splitting of surface-bound N2H4 into 2 surface-bound NH2 fragments on rhodium(211) with a pre-existing chlorine coverage of 5.6 atoms per nm², 1.07 nm² cell by harmonic transition-state theory on optB88-vdW//rev-vdW-DF2 (remark: the same calculation in rev-vdW-DF2 missed its lab check on clean surfaces' barriers) -> log10(k_f/s⁻¹) at 200 °C 7.5, log10(k_f/s⁻¹) at 300 °C 8.7, log10(k_f/s⁻¹) at 400 °C 9.6, log10(k_rev/s⁻¹) at 300 °C, per site at unit coverages 1.0
the reaction Ir(CH2CHCH2)3* → Ir(CH2CHCH2)2(CH2CHCH)* + H* on Ir(111) precovered with 7.4 O per nm², 1.61 nm² cell by harmonic transition-state theory on rev-vdW-DF2 (remark: this method missed its lab check on clean surfaces' barriers; the barrier may be too low, as DFT didn't follow the whole path; may be too fast, as any rise to the separated fragments isn't counted) -> log10(k_f/s⁻¹) at 200 °C 5.2, log10(k_f/s⁻¹) at 300 °C 6.6, log10(k_f/s⁻¹) at 400 °C 7.6
reaction Ru(chd)(CO)3* + O* → Ru(chd)(CO)2* + CO2* on Ru(10-15), chd: 1,3-cyclohexadiene by harmonic transition-state theory on RPBE//rev-vdW-DF2 (remark: the barrier may be far too high, as the path may not begin at the reactant's lowest pose; only an estimate, as no saddle converged) -> log10 of the forward rate constant in s⁻¹ at 200 °C, per site at unit coverages -5.9, log10 of the forward rate constant in s⁻¹ at 300 °C, per site at unit coverages -2.9, log10 of the forward rate constant in s⁻¹ at 400 °C, per site at unit coverages -0.9, log10(k_rev/s⁻¹) at 300 °C, per site at unit coverages -2.2
reaction Mo(CH2CHCH2)Cp(CO)2* → Mo(CH2CHCH2)(CO)2* + (Cp)* on Mo(321) by harmonic transition-state theory on rev-vdW-DF2 (remark: this method missed its lab check on barriers; an adsorbate's ring lies on the surface, and has nearly left its metal) -> log10(k_f/s⁻¹) at 200 °C 8.3, log10(k_f/s⁻¹) at 300 °C 9.2, log10(k_f/s⁻¹) at 400 °C 9.8
the reaction NiCp2* → Ni(cyclo[CCHCHCHCH])(Cp)* + H* on Ni/Si-terminated NiSi(111) precovered with 2.6 N(CH3)2 per nm², 1.54 nm² cell by harmonic transition-state theory on optB88-vdW//rev-vdW-DF2 (remark: the same calculation in rev-vdW-DF2 missed its lab check on clean surfaces' barriers; may be too fast, as any rise to the separated fragments isn't counted) -> log10(k_f/s⁻¹) at 200 °C 8.0, log10(k_f/s⁻¹) at 300 °C 9.0, log10(k_f/s⁻¹) at 400 °C 9.8
dissociation of adsorbed CH2C(C)NCCHN into adsorbed CHC(C)NCCHN and H on the Co/Si-terminated CoSi2(110) surface by harmonic transition-state theory on rev-vdW-DF2 (remark: this method missed its lab check on barriers) -> log10(k_f/s⁻¹) at 200 °C 8.1, log10(k_f/s⁻¹) at 300 °C 9.0, log10(k_f/s⁻¹) at 400 °C 9.6, log10(k_rev/s⁻¹) at 300 °C, per site at unit coverages 10.0
the reaction Al(CH3)2Cl* → Al(CH3)Cl* + CH3* on Al-terminated RuAl(100) precovered with 6.5 CH3 per nm², 1.07 nm² cell by harmonic transition-state theory on r2SCAN+rVV10//rev-vdW-DF2 (remark: the same calculation in rev-vdW-DF2 missed its lab check on clean surfaces' barriers; an adsorbed state may be short-lived; the saddle has no imaginary mode on a rigid slab; the layer rearranges into a higher form than its reference, and a lower one may exist; may be too fast, as any rise to the separated fragments isn't counted) -> log10(k_f/s⁻¹) at 200 °C -2.7, log10(k_f/s⁻¹) at 300 °C -0.5, log10(k_f/s⁻¹) at 400 °C 1.1
CH3CO(ads) → CH3C(ads) + O(ads) on Al/Cu-terminated η2-CuAl(001) in the b < c < a axis setting by harmonic transition-state theory on rev-vdW-DF2 (remark: this method missed its lab check on barriers) -> log10(k_f/s⁻¹) at 200 °C 4.4, log10(k_f/s⁻¹) at 300 °C 5.7, log10(k_f/s⁻¹) at 400 °C 6.7, log10(k_rev/s⁻¹) at 300 °C, per site at unit coverages 1.9